Compound	Symmetry	System	Method	Remark	Result
orthorhombic GdSeO₃Cl (010)	Pnma, #62	slab thickness = 3.5 Å	hybrid DFT (HSE06)	-	max. atomic spin moment ms 6.910 μB
Ru3CuAl6	Amm2	(010) surface, 6.5 Å film	DFT-PBEsol	-	calculated bandgap 0.0 eV
monoclinic Al₈AsP₃Sb₄	C2, #5	-	hybrid DFT (HSE06)	doubtful	electron effective mass m* 0.34 mₑ
CaTiN2	Pmmn	(100) surface, 7.2 Å film	HISS	-	valence band maximum below the vacuum level 4.4 eV
tetragonal Nb₂In₅	P4/mbm, #127	-	PET-OMAD-S (machine-learned potential)	without LO-TO splitting	highest phonon wavenumber at q = 0 (without LO–TO splitting) 213 cm⁻¹
monoclinic Ag₂CdGeSeTe₃	Cm, #8	-	DFT-PBEsol	-	V/N 30 Å³ per atom
PdGaO2	R-3m	(11-20) surface, 4.4 Å film	DFT (r2SCAN)	-	surface energy γ 1.5 J/m2
tetragonal AgHg₂InTe₄	I4̄2m, #121	substitutional antimony impurity at the tellurium site (Sb_Te), 1/16 substitution	DFT (r2SCAN)	-	substitution energy 1.0 eV